compound, symmetry, functional, result
K2NpSbTe4, P2/m, r2SCAN+rVV10, mean electron effective mass 0.27 electron masses
C11H9F2N3O, P-1, r2SCAN+rVV10, hole mass (at 20° from [11−1]) 6.8 m_e; hole mass (at 25° from [111]) 17 m_e
Ti2Co2RhIrAl2, P-4m2, r2SCAN meta-GGA, bulk modulus 199 GPa
Fr2RbYBr6, Fm-3m, r2SCAN+rVV10, mean Bader basin volume (Fr) 50.6 Å³; mean Bader basin volume (Rb) 25.6 Å³; mean Bader basin volume (Y) 14.3 Å³; mean Bader basin volume (Br) 45.4 Å³
Pd4InSb12, Im-3, r2SCAN+rVV10, permittivity at 633 nm (ε1) -2.2; permittivity at 633 nm (ε2) 24
Sr3La2PuN6, C2/m, HSE06 hybrid DFT, calculated band gap 1.24 eV
Ba3SnAs4, Pnma, r2SCAN+rVV10, mean Bader basin volume (Ba) 29.2 Å³; mean Bader basin volume (Sn) 23.8 Å³; mean Bader basin volume (As) 35.6 Å³
CsMnIO6, P312, r2SCAN shifted to the HSE06 gap, refractive index at long wavelengths 1.87; electronic permittivity 3.51; refractive index at 589 nm 1.92; birefringence at long wavelengths 0.139; birefringence at 589 nm 0.162; Abbe number 24
IrPtSn2, P-3m1, r2SCAN meta-GGA, "electrons per atom (filled shells, Sn 5p) 2.5; band centre from the Fermi level (filled shells, Sn 5p) -3.85 eV"
Li2AcPuF8, I-4, HSE06 hybrid DFT, calculated least direct gap 3.72 eV
KAgMoCl6, P-31c, r2SCAN+U+rVV10, "electrons per atom (filled shells, K 3p) 6.0; band centre from the valence band top (filled shells, K 3p) -12.24 eV; electrons per atom (filled shells, Ag 4d) 9.9; band centre from the valence band top (filled shells, Ag 4d) -1.66 eV; electrons per atom (filled shells, Mo 4d) 4.4; electrons per atom (filled shells, Cl 3p) 5.5"
SrGaO2Cl, C2/m, r2SCAN meta-GGA, mean electron effective mass 0.43 electron masses